crystal  symmetry  system  theory  remark  result
polar o-Hf0.5Zr0.5O2 co-doped on the cation sublattice with Y (6.25%) and Ta (6.25%)  -  (001) film at -2% biaxial strain, one quasi-random Hf14Zr14Y2Ta2O64 cell, uniform polarization reversal with oxygen crossing the cation planes, through Pbcm  HSE06 on r2SCAN+rVV10 geometries  -  calculated VBM–CBM gap (at the transition state) 5.2 eV
α-cristobalite SiO2(101) with 4.9 single silanols per nm²  -  reaction O-Zr(NEtMe)3* + H2O + H2O → O-Zr(NEtMe)2(OH)* + HNEtMe + H2O (co-reactant's ligand exchange; following O-H* + Zr(NEtMe)4 → O-Zr(NEtMe)3* + HNEtMe; the grafted Zr is bonded to one O and one OH of the surface), 1.63 nm² cell  RPBE//r2SCAN+rVV10  not checked against measurements  joint adsorption energy of both molecules before reaction, negative if bound -0.60 eV; energy of the separated products relative to the separated reactants for the best site identified -1.23 eV
gas-phase dissociative ionization e⁻ + VHEt3 → VHEt2⁺ (rearranged) + C2H5 + 2 e⁻  -  -  CCSD(T)//ωB97X-D3(BJ)  not checked against measurements; some of this molecule's thresholds have a large triples correction; a ground state's spin is unsure  thermochemical threshold at 0 K 8.68 eV
CoSi2  Fm-3m  randomly placed Cl atoms on Co sites, 2.9 per 100 lattice sites, or 9% of the Co sites  r2SCAN on PBEsol geometries  many defects may have changed form on relaxing  N(EF) 0.21 states/(eV atom)
substitutional Ga on the As site near the interface of HfO2 on GaAs(110)  -  1.1 Å into the GaAs from interface 1, the upper (110) face of GaAs against HfO2, at a site bonded to 3 Ga + 1 Hf  TASK  one site in one model; the same calculation in HSE06 missed its lab check  effective Hubbard correlation energy U of the defect at charge +1 0.13 eV
amorphous In-Ga-O with In:Ga = 1:5  -  Ga atom (bonded to 4 O; to 5 O without the defect; 2.24 Å from the defect) at an O vacancy (charge +2; the missing O was bonded to 3 Ga; nearest metals Ga at 2.2 Å, Ga at 2.3 Å, Ga at 2.3 Å, Ga at 3.4 Å and In at 3.4 Å)  LAK on r2SCAN geometries  such values missed their lab check; a learned potential made the glass  ⁷¹Ga quadrupolar coupling constant C_Q 17.2 MHz
CdTe  F-43m  in biaxial tension in (100), equal strains in the plane, free along its normal  r²SCAN  past the first instability in r2SCAN  εzz at εxx = εyy = 20% -29.4 %; εzz at εxx = εyy = 22% -31.7 %; εzz at εxx = εyy = 24% -34.2 %; εzz at εxx = εyy = 25% -36.1 %; εzz at εxx = εyy = 26% -38.1 %
the aqueous conversion of [Ce(C3H5O3)(H2O)7]²⁺ (tricapped trigonal prismatic, doublet, ligand bound by 1 alcohol OH and 1 carboxyl O, protonated at coordinated alcohol O) to [Ce(C3H5O3)(H2O)8]²⁺ (capped square antiprismatic, doublet, ligand bound by 1 carboxyl O, protonated at alcohol O)  -  balanced by liquid water; ligand, in any protonation state: L-lactate  r2SCAN-D4/SMD//B3LYP-D4 with no outer waters  not checked against measurements; Ce's f orbital was held fixed, which can move it by several kJ/mol  standard Gibbs free energy change at 25 °C 4.5 kJ/mol
bare monoclinic HfO2(001)  -  surface Hf atom (bonded to 4 O, and to 5 C of the adsorbate; 0.7 Å below the adsorbate-free surface's top heavy atom) beside intact adsorbed Ru(EtCp)2, coverage 0.95 per nm²  PBEsol ΔSCF on r2SCAN+rVV10 geometries  its lab check passed, but had no case like this; the surface is metastable, as it has a lower form; partly dissociated, with a bond stretched by over 18%; its calibration, in a metal, may not carry over; a bond of the surface opens; less sure for a transition metal in a compound  Hf 4f7/2 core-level binding energy (CLBE, from the surface's pre-adsorption vacuum level, aligned to one measured peak) 21.55 eV
MoF5* + SiI3* → MoF4* + SiFI3* on Mo/Si-terminated t-MoSi2(110)  -  -  harmonic transition-state theory on rev-vdW-DF2  this method missed its lab check on barriers; only an estimate, as no saddle converged; further bonds break past the saddle  log10 of the forward rate constant in site⁻¹ s⁻¹ at 200 °C and unit coverages 4.6; log10 of the forward rate constant in site⁻¹ s⁻¹ at 300 °C and unit coverages 6.1; log10 of the forward rate constant in site⁻¹ s⁻¹ at 400 °C and unit coverages 7.2; log10 of the backward rate constant in site⁻¹ s⁻¹ at 300 °C and unit coverages -1.8
amorphous In-Ga-Zn-O (In:Ga:Zn = 1:3:6)  -  O atom (bonded to 1 Ga and 2 Zn; to 1 Ga and 3 Zn without the defect; 2.81 Å from the defect) at an O vacancy holding one H (charge -1; as H on metal; the missing O was bonded to 1 Ga and 3 Zn; nearest metals Zn at 1.7 Å, Ga at 1.8 Å, Zn at 2.1 Å, Zn at 2.1 Å and Ga at 3.4 Å)  r²SCAN  such values missed their lab check; a learned potential made the glass; it may ionize in a larger cell; metals trap two of the electrons, and in HSE06 such forms are almost never as stable as charge +1  ¹⁷O quadrupolar coupling constant C_Q 4.21 MHz; electric field gradient asymmetry parameter 0.32
Ru at the Σ11 (113)[1-10] symmetric tilt grain boundary in bcc Mo  -  substituting for Mo, 1.01 solute atoms per nm²  LAK + Landauer transport  the same calculation in r2SCAN missed its lab check on pure metals' clean boundaries; may not be converged  increase in resistance-area product over the clean boundary 0.031 fΩ m²; RA 0.941 fΩ m²; mean probability of electron backscattering at the interface 52.5 %; G/A (Landauer) 0.5581 ×10¹⁵ S/m²